{"formula": "pristine W(110)", "case": "tetrakis(dimethylamido)hafnium adsorbed on a full inhibitor layer of butanethiol (bound by BuSH → C4H9S* + ½ H2; 6.1 per nm²), less one molecule per cell,, 1.48 nm² cell, gas at 10 Pa", "xc": "transition-state theory on rev-vdW-DF2//r²SCAN+rVV10", "remark": "not checked against measurements; the reference layer relaxed to a lower form; with estimated vibrations", "log₁₀ of the equilibrium fractional surface coverage of the undissociated molecule at 250 °C, reactions excluded": -10.6}
{"formula": "amorphous Al2O3 surface of 7.2 OH/nm² carrying the O-MoOF3* product of the MoOF4 step O-H* + MoOF4 → O-MoOF3* + HF", "case": "H2 adsorbed, 1.11 nm² cell, gas at 10 Pa", "xc": "transition-state theory on r²SCAN+rVV10", "remark": "not checked against measurements; one patch of a glass that a learned potential made; the slab has a lower form", "log₁₀ of the equilibrium fractional surface coverage of the undissociated molecule at 250 °C, reactions excluded": -7.9}
{"formula": "a-SiO2 slab with 4.1 surface OH per nm²", "case": "TiBr4 adsorbed on a full inhibitor layer of (dimethylamino)trimethylsilane (bound by SiMe3(NMe2) + H* → SiC3H9* + C2H7N; 2.8 per nm²), 1.45 nm² cell, gas at 10 Pa", "xc": "transition-state theory on optB88-vdW//r²SCAN+rVV10", "remark": "not checked against measurements; one patch of a glass that a learned potential made; the slab has a lower form; with estimated vibrations", "log₁₀ of the equilibrium fractional surface coverage of the undissociated molecule at 400 °C, reactions excluded": -8.9}
{"formula": "bare TiN(100) surface", "case": "Mo(CO)6 adsorbed on a full inhibitor layer of acetylacetone (enol) (bound by Hacac → C5H7O2* + ½ H2; 3.4 per nm²), less one molecule per cell,, 1.78 nm² cell, gas at 10 Pa", "xc": "transition-state theory on optB88-vdW//r²SCAN+rVV10", "remark": "not checked against measurements; with estimated vibrations", "log₁₀ of the equilibrium fractional surface coverage of the undissociated molecule at 250 °C, reactions excluded": -8.3}
{"formula": "AlN(0001), with NH2 on three in four of the top Al atoms and NH3 on the rest, carrying the product of N-H* + MoO2(acac)2 → N-MoO(OH)(acac)2*", "case": "H2 adsorbed, 1.00 nm² cell, gas at 10 Pa", "xc": "transition-state theory on HSE06-D3(BJ)//r²SCAN+rVV10", "remark": "not checked against measurements; the polar slab has an unscreened field; the precursor's own reaction is doubtful; the reference surface relaxed to a lower form", "log₁₀ of the equilibrium fractional surface coverage of the undissociated molecule at 250 °C, reactions excluded": -7.6}
{"formula": "pristine Ru(0001)", "case": "bis(cyclopentadienyl)nickel adsorbed on a full inhibitor layer of aniline (bound by aniline → C6H6N* + ½ H2; 1.9 per nm²), 1.57 nm² cell, gas at 10 Pa", "xc": "transition-state theory on r²SCAN+rVV10", "remark": "not checked against measurements; with estimated vibrations", "log₁₀ of the equilibrium fractional surface coverage of the undissociated molecule at 250 °C, reactions excluded": -4.9}
{"formula": "pristine Mo(110)", "case": "MoF6 adsorbed on a full inhibitor layer of bis(dimethylamino)dimethylsilane (bound by SiMe2(NMe2)2 → SiC6H17N2* + ½ H2; 2.0 per nm²), less one molecule per cell,, 1.54 nm² cell, gas at 10 Pa", "xc": "transition-state theory on r²SCAN+rVV10", "remark": "not checked against measurements; with estimated vibrations", "log₁₀ of the equilibrium fractional surface coverage of the undissociated molecule at 400 °C, reactions excluded": 0.0}
{"formula": "monoclinic HfO2(-111) hydroxylated to 2.3 OH/nm² at terminal sites and 2.3 OH/nm² at bridging sites", "case": "HfCl4 adsorbed on a full inhibitor layer of aniline (bound by aniline + OH* → C6H6N* + H2O; 4.6 per nm²), 1.31 nm² cell, gas at 10 Pa", "xc": "transition-state theory on ωB97M-V//r²SCAN+rVV10", "remark": "not checked against measurements; with estimated vibrations", "log₁₀ of the equilibrium fractional surface coverage of the undissociated molecule at 250 °C, reactions excluded": -9.2}
{"formula": "bare c-TaN(100) (distorted)", "case": "MoOCl4 adsorbed, 1.54 nm² cell, gas at 10 Pa", "xc": "transition-state theory on rev-vdW-DF2//r²SCAN+rVV10", "remark": "not checked against measurements; a bond of the adsorbed molecule is much longer than in the gas; a structure isn't fully relaxed; its electronic state is in doubt; the ideal slab's distortion is peculiar to this cell", "log₁₀ of the equilibrium fractional surface coverage of the undissociated molecule at 250 °C, reactions excluded": 0.0}
{"formula": "bare Co(0001)", "case": "bis(ethylcyclopentadienyl)ruthenium adsorbed on a full inhibitor layer of butylphosphonic acid (bound by BuPO3H2 → PC4H10O3* + ½ H2; 5.4 per nm²), 1.47 nm² cell, gas at 10 Pa", "xc": "transition-state theory on rev-vdW-DF2//r²SCAN+rVV10", "remark": "not checked against measurements; with estimated vibrations", "log₁₀ of the equilibrium fractional surface coverage of the undissociated molecule at 250 °C, reactions excluded": -11.0}
{"formula": "pristine Cu(111)", "case": "tricarbonyl(trimethylenemethane)ruthenium adsorbed on a full inhibitor layer of octylphosphonic acid (bound by OctPO3H2 → PC8H18O3* + ½ H2; 5.4 per nm²), 1.48 nm² cell, gas at 10 Pa", "xc": "transition-state theory on rev-vdW-DF2//r²SCAN+rVV10", "remark": "not checked against measurements; with estimated vibrations", "log₁₀ of the equilibrium fractional surface coverage of the undissociated molecule at 250 °C, reactions excluded": -11.8}
{"formula": "β-Si3N4(0001) functionalized with Si-H (6.0 nm⁻²) and NH (6.0 nm⁻²)", "case": "tricarbonyl(2,3-dimethylbutadiene)ruthenium adsorbed, 1.50 nm² cell, gas at 10 Pa", "xc": "transition-state theory on HSE06-D3(BJ)//r²SCAN+rVV10", "remark": "not checked against measurements", "log₁₀ of the equilibrium fractional surface coverage of the undissociated molecule at 250 °C, reactions excluded": -8.0}